Calculated properties

| Compound | Symmetry | Theory | Inverse screening length μ [Å⁻¹] |
|---|---|---|---|
| zincblende CdSe | F-43m | a fit to the RPA's screening (on r2SCAN's bands) | 1.17 |
| tetragonal La₂O₄TeTh | P4/mmm | a fit to the RPA's screening (on r2SCAN's bands) | 1.34 |
| BaMgSi | Pnma | a fit to the RPA's screening (on r2SCAN's bands) | 1.15 |
| triclinic I₂NaO₄Sb₃ | P1 | a fit to the RPA's screening (on r2SCAN's bands) | 1.20 |
| melilite-type O₇Si₂Sr₂Zn | - | a fit to the RPA's screening (on r2SCAN's bands) | 1.40 |
| monoclinic As₃BGa₂O₁₂ | C2 | a fit to the RPA's screening (on r2SCAN's bands) | 1.31 |
| tetragonal CdGeLi₂O₄ | I-42m | a fit to the RPA's screening (on r2SCAN's bands) | 1.38 |
| tetragonal InLiSnTe₄ | I-4 | a fit to the RPA's screening (on r2SCAN's bands) | 1.11 |
| tetragonal Br₄I₂Rb₂Sn | I4/m | a fit to the RPA's screening (on r2SCAN's bands) | 1.17 |
| zinc-blende AlAs | F-43m | a fit to the RPA's screening (on r2SCAN's bands) | 1.17 |
| monoclinic InS₂Sb | Pc | a fit to the RPA's screening (on r2SCAN's bands) | 1.16 |
| CaZn2AsP | P3m1 | a fit to the RPA's screening (on r2SCAN's bands) | 1.26 |
| AgZnGaTe3 | C2221 | a fit to the RPA's screening (on r2SCAN's bands) | 1.16 |
| monoclinic Ga₂I₄Sr | C2/m | a fit to the RPA's screening (on r2SCAN's bands) | 1.12 |
| tetragonal Cs₂H₄Mg | I4/mmm | a fit to the RPA's screening (on r2SCAN's bands) | 1.19 |
| tetragonal AlInSb₂ | P-4m2 | a fit to the RPA's screening (on r2SCAN's bands) | 1.12 |
| trigonal Br₂IRb₂Tl | P-3m1 | a fit to the RPA's screening (on r2SCAN's bands) | 1.16 |
| cubic AuBa₂Bi | Fm-3m | a fit to the RPA's screening (on r2SCAN's bands) | 1.15 |
| orthorhombic As₄CdZn | F222 | a fit to the RPA's screening (on r2SCAN's bands) | 1.22 |
| orthorhombic Cl₂IK | Pnnm | a fit to the RPA's screening (on r2SCAN's bands) | 1.17 |
| Rb2(NO2)Cl | Pmc21 | a fit to the RPA's screening (on r2SCAN's bands) | 1.34 |
| orthorhombic AlInN₂ | Pna2₁ | a fit to the RPA's screening (on r2SCAN's bands) | 1.36 |
| orthorhombic HInSSi | Pmn2₁ | a fit to the RPA's screening (on r2SCAN's bands) | 1.17 |
| RbKTe | P4/nmm | a fit to the RPA's screening (on r2SCAN's bands) | 1.08 |
| chalcopyrite As₂BeSi | - | a fit to the RPA's screening (on r2SCAN's bands) | 1.24 |
| orthorhombic CaCsI₃ | Cmcm | a fit to the RPA's screening (on r2SCAN's bands) | 1.17 |
| monoclinic Li₃PS₄ | Cm | a fit to the RPA's screening (on r2SCAN's bands) | 1.20 |
| cubic Cl₂InTl | Fm-3m | a fit to the RPA's screening (on r2SCAN's bands) | 1.21 |
| cubic perovskite Br₃CsSn | - | a fit to the RPA's screening (on r2SCAN's bands) | 1.03 |
| monoclinic Br₆In₃Li | P2₁/c | a fit to the RPA's screening (on r2SCAN's bands) | 1.17 |
| rhombohedral Cl₂CsI | R-3m | a fit to the RPA's screening (on r2SCAN's bands) | 1.22 |
| rhombohedral BaKO₆TaTi | R3m | a fit to the RPA's screening (on r2SCAN's bands) | 1.43 |